We ran PET-OMat-S (machine-learned potential) on P replacing S ($\mathrm{P_{S}}$) in ZnCu$_2$AsS$_4$ (space group I$\bar{4}$2m, No. 121) (1 in 16) and found that its ΔE$_{sub}$ is 0.6 eV. We ran r2SCAN+rVV10 on W replacing Cd ($\mathrm{W_{Cd}}$) in chalcopyrite cadmium tin arsenide (1 in 8) (remark: doubtful: it includes the strain energy of another functional's geometry) and found that its ΔE$_{sub}$ is 3.0 eV. When Ga substituting for Hg in CsLiHgSe2 (space group Cmme) (1 in 6) is calculated with PET-OMat-S (machine-learned potential), the ΔE$_{sub}$ is 0.0 eV. We ran r2SCAN+rVV10 on Bi replacing Cd ($\mathrm{Bi_{Cd}}$) in ZnHg$_2$CdS$_4$ (space group P3m1, No. 156) (1 in 4) and found that its ΔE$_{sub}$ is 2.5 eV. When Al substituting for In (site 1 of 2) in Cu2HgIn2S5 (space group P1) (1 in 8) is calculated with LDA (remark: doubtful: it includes the strain energy of another functional's geometry), the ΔE$_{sub}$ is -1.2 eV. We ran SG4 on Zn replacing Al ($\mathrm{Zn_{Al}}$) (site 2 of 3) in Al$_3$GaAs$_4$ (space group P3m1, No. 156) (1 in 12) and found that its ΔE$_{sub}$ is 1.0 eV. When Se substituting for O in rhombohedral BaBiO3 (space group R-3) (1 in 18) is calculated with PBEsol+D3 (remark: doubtful: it includes the strain energy of another functional's geometry), the ΔE$_{sub}$ is 2.8 eV. When Ni substituting for Pt in Zr3Pt2AuAl3 (space group P31m) (1 in 6) is calculated with PBEsol, the ΔE$_{sub}$ is 1.3 eV. We ran PBEsol on Li replacing Pd ($\mathrm{Li_{Pd}}$) (site 2 of 5) in In$_3$Pd$_{12}$Hf (space group P4/mmm, No. 123) (1 in 24) and found that its ΔE$_{sub}$ is -0.5 eV. We ran rMS-RPBEl on In replacing Ga ($\mathrm{In_{Ga}}$) (5-fold site) in Ga$_6$La (space group P4/nbm, No. 125) (1 in 24) (remark: doubtful: it includes the strain energy of another functional's geometry) and found that its ΔE$_{sub}$ is 0.2 eV. When Cl replacing F ($\mathrm{Cl_{F}}$) in potassium tetrafluoropalladate(II) (space group P4/mmm, No. 123) (1 in 16) is calculated with HSE06, the ΔE$_{sub}$ is 1.6 eV. When Rb replacing Ba ($\mathrm{Rb_{Ba}}$) in Ruddlesden-Popper barium orthostannate (1 in 10) is calculated with r2SCAN+D3(BJ)-ATM, the ΔE$_{sub}$ is 4.7 eV. We ran optB88-vdW on Sc substituting for Ta in C15 TaV2 (space group Fd-3m) (1 in 8) (remark: doubtful: it includes the strain energy of another functional's geometry) and found that its ΔE$_{sub}$ is 1.3 eV. When Cu replacing Si ($\mathrm{Cu_{Si}}$) in orthorhombic silicon diselenide (1 in 12) is calculated with rVV10, the ΔE$_{sub}$ is 2.4 eV. When Mn replacing Cu ($\mathrm{Mn_{Cu}}$) in delafossite copper indium oxide (1 in 7) is calculated with r²SCAN, the ΔE$_{sub}$ is -0.6 eV. We ran r²SCAN on S replacing Te ($\mathrm{S_{Te}}$) in Hg$_2$CdSe$_2$Te (space group Cm, No. 8) (1 in 6) and found that its ΔE$_{sub}$ is -0.2 eV. When Gd substituting for Ta in alpha-Ta2C (space group P-3m1) (1 in 18) is calculated with PBEsol, the ΔE$_{sub}$ is 2.4 eV. We ran PBEsol on Sn substituting for Ge (5-fold site) in URh2Ge2 (space group Cmme) (1 in 12) (remark: not the ground state) and found that its ΔE$_{sub}$ is 0.9 eV. We ran MS0 on Pd substituting for Ni in NiSi (space group Pmmn) (1 in 16) (remark: doubtful: it includes the strain energy of another functional's geometry) and found that its ΔE$_{sub}$ is 0.1 eV. When Pd replacing Rh ($\mathrm{Pd_{Rh}}$) (next to 4 Mg and 4 Y) in Rh$_3$Y$_2$Mg (space group P$\bar{3}$m1, No. 164) (1 in 18) is calculated with HSE06, the ΔE$_{sub}$ is -0.2 eV. We ran PBEsol on vanadium replacing Al in Rh2O3(II)-type alumina (1 in 16) and found that its ΔE$_{sub}$ is 2.5 eV. When Ge replacing S ($\mathrm{Ge_{S}}$) (2-fold site) in orthorhombic antimony trisulfide (1 in 24) is calculated with r²SCAN (remark: doubtful: it includes the strain energy of another functional's geometry), the ΔE$_{sub}$ is 1.6 eV. When Pd replacing Cu ($\mathrm{Pd_{Cu}}$) in CuNiSc (space group I4mm, No. 107) (1 in 9) is calculated with HSE06, the ΔE$_{sub}$ is -1.0 eV. We ran LDA on N replacing O ($\mathrm{N_{O}}$) in MgHOF (space group Pnma, No. 62) (1 in 8) (remark: doubtful: it includes the strain energy of another functional's geometry) and found that its ΔE$_{sub}$ is 5.5 eV.